Simulation summary

[PBE] bcc W, substitutional Cr dopant (Cr_{W}), 1 out of 32: lattice parameter along the a axis = 3.175 angstrom, average distance from the dopant site to its 8 nearest neighbors = 2.724 angstrom, relative change in volume per atom = -0.738 %